Simulation summary

| crystal | system | functional | remark | principal ⁶⁹Ga hyperfine value (smallest in size) [MHz] | principal ⁶⁹Ga hyperfine value (middle in size) [MHz] | principal ⁶⁹Ga hyperfine value (largest in size) [MHz] |
|---|---|---|---|---|---|---|
| gallium nitride | Mn–vacancy defect pair (Mn(Ga)–V(Ga)), charge +1, spin 2, about C1 symmetry, nucleus: Ga with 4 N at 1.92 to 1.95 Å, 5.57 Å from the atom with the most spin | HSE06 | a state with opposed spins is lower; the ground state is unsure; the isotropic part lacks core polarization | -24.5 | -24.8 | -25.2 |
| beta-gallium(III) oxide | Ti–H defect pair (Ti(Ga)–H(i)), charge +1, spin 1/2, on the Ga site with 6 O at a mean 2.00 Å, about C1 symmetry, nucleus: Ga with 4 O at 1.83 to 1.86 Å, 3.33 Å from the atom with the most spin | HSE06 | rough, as it's sensitive to the k-mesh; the isotropic part lacks core polarization | 38.0 | 38.4 | 42.7 |